DFT results

We ran r2SCAN+rVV10+SOC on 1T-PtSe<sub>2</sub> [#164] and found that its density of states within about 0.4 eV of the Fermi level is 0.208 states/eV per atom. When a S atom occupying a P lattice site (next to 6 Ru and 3 Ti) in TiRuP [#157] (1 in 9) is calculated with r2SCAN+D3(BJ)-ATM, the density of states within about 0.4 eV of the Fermi level is 0.586 states/eV per atom. When Be substituting for In in rock-salt InSe [Fm-3m] (1 in 16) is calculated with WC, the density of states within about 0.4 eV of the Fermi level is 0.403 states/eV per atom. We ran r2SCAN+SOC on a neutral La interstitial in Sr2LaRh [Cm] (36-atom cell) and found that its density of states within about 0.4 eV of the Fermi level is 0.837 states/eV per atom. When a neutral vacancy on the Cu sublattice in ZrCuGa [#216] (48-atom cell) is calculated with HSE06, the density of states within about 0.4 eV of the Fermi level is 0.292 states/eV per atom. When a neutral vacancy on the Ta sublattice (site 3 of 7) in Ta<sub>13</sub>Cr<sub>3</sub> [#38] (32-atom cell) is calculated with PBEsol, the density of states within about 0.4 eV of the Fermi level is 1.157 states/eV per atom. We ran r2SCAN on a neutral Al vacancy in HfIrCoAl [F-43m] (32-atom cell) and found that its density of states within about 0.4 eV of the Fermi level is 0.343 states/eV per atom, its spin polarisation near the Fermi level is 40.26 %, its net spin moment of the cell is 5.139 μB and its largest spin moment on one atom is 1.160 μB. We ran r2SCAN on La<sub>2</sub>Ir<sub>3</sub>PdAl<sub>4</sub> [#115] and found that its density of states within about 0.4 eV of the Fermi level is 0.609 states/eV per atom. We ran r2SCAN+D3(BJ) on a neutral vacancy on the Ta sublattice (site 1 of 4) in Ta<sub>4</sub>MoSe<sub>10</sub> [#8] (45-atom cell) and found that its density of states within about 0.4 eV of the Fermi level is 0.508 states/eV per atom. When Si substituting for In (next to 2 N) in In4N3As [Pmm2] (1 in 16) is calculated with HSE06, the density of states within about 0.4 eV of the Fermi level is 0.063 states/eV per atom. We ran LDA on Rh<sub>3</sub>Ni<sub>5</sub> [#65] and found that its density of states within about 0.4 eV of the Fermi level is 1.885 states/eV per atom, its spin polarisation near the Fermi level is -4.10 % and its largest spin moment on one atom is 0.180 μB. When a Ta atom occupying a Nb lattice site in L12 NbRu<sub>3</sub> (1 in 8) is calculated with HISS, the density of states within about 0.4 eV of the Fermi level is 0.796 states/eV per atom. We ran r2SCAN on Zr<sub>3</sub>NbN<sub>4</sub> [#166] and found that its density of states within about 0.4 eV of the Fermi level is 0.363 states/eV per atom. When In<sub>4</sub>SSe<sub>2</sub>Te<sub>3</sub> [#8] is calculated with r2SCAN+D3(BJ), the density of states within about 0.4 eV of the Fermi level is 0.099 states/eV per atom. When Fe<sub>6</sub>Pd<sub>3</sub>PtNi<sub>4</sub> [#1] is calculated with HSE06 (remark: doubtful: the cells may be in different spin or electronic states, so their differences needn't come from the stated change), the density of states within about 0.4 eV of the Fermi level is 0.356 states/eV per atom, the spin polarisation near the Fermi level is -42.55 % and the largest spin moment on one atom is 3.333 μB. We ran PBEsol on a neutral vacancy on the O sublattice (site 2 of 3) in LiLa<sub>2</sub>ReO<sub>6</sub> [#14] (40-atom cell) and found that its density of states within about 0.4 eV of the Fermi level is 0.352 states/eV per atom, its spin polarisation near the Fermi level is 69.43 %, its net spin moment of the cell is 9.993 μB and its largest spin moment on one atom is 1.224 μB.